Simulation summary

## KLaTiO4 (P4/nmm), (100) surface, 5.7 Å film
PBEsol results
electron affinity: 1.92 eV

## yttrium scandium nitride YSc₅N₆ (P-3m1), neutral N monovacancy (site 3 of 3), 36-atom cell
PBEsol results
mean outward shift of the defect site's first shell of neighbours: 0.113 Å
largest shift of a host atom: 0.114 Å

## W2S3Te (P3m1), neutral W vacancy (next to 6 S), 24-atom cell, from the pure elements
SevenNet-l3i5 (machine-learned potential) results
remark: doubtful: it includes the strain energy of another functional's geometry
formation energy: 4.04 eV

## Sn₂Si₃C₅ (P3m1)
PBE results
mean electron effective mass: 0.37 electron masses

## rock-salt NaBr (Fm-3m), (110) surface, 12.6 Å film
PBEsol results
surface energy: 0.29 J/m²
measured: NaBr (Fm-3m): surface energy 0.178 J/m² ((001) face, extrapolated to 0 K, cleavage or contact angle)

## Mo2S3Se (P3m1), neutral S-on-Mo antisite (next to 6 S), 24-atom cell, from the pure elements
LAK results
remark: doubtful: it includes the strain energy of another functional's geometry
formation energy: 7.28 eV

## MoWSTe₃ (P-3m1), neutral W-on-Te antisite (site 1 of 3), 36-atom cell, from the pure elements
LDA results
remark: doubtful: it includes the strain energy of another functional's geometry
formation energy: 4.39 eV

## orthorhombic platinum silicide (Pnma), (001) face, 11.8 Å film
PET-OMAD-S (machine-learned potential) results
surface energy: 1.68 J/m²

## intermetallic AgCuIn₄ (I422), (100) face, 10.2 Å film
r2SCAN results
work function: 4.05 eV

## SnCeSrBaO₆ (Pmmm)
PBEsol results
volume: 15.4 Å³ per atom

## Ti4Si3Ge (P2/m), neutral Si vacancy (site 2 of 3), 32-atom cell, from the pure elements
PET-OMat-S (machine-learned potential) results
formation energy: 2.05 eV

## lead aluminum gallium oxide PbAlGaO₄ (Cc)
LDA results
volume: 14.0 Å³ per atom